We ran rev-vdW-DF2 on H transfer from adsorbed SiH3 to the Si/Ti-terminated C54-TiSi2(131) surface (unit cell with a < b < c) to give SiH2* and H* and found that its Si-H distance in the transition state (breaking bond) is 2.75 Å, its magnitude of the transition state's imaginary frequency (rigid slab) is 270 cm-1, its net Bader charge on the adsorbate in the transition state is -0.69 e and its zero-point correction to the forward barrier is -0.07 eV.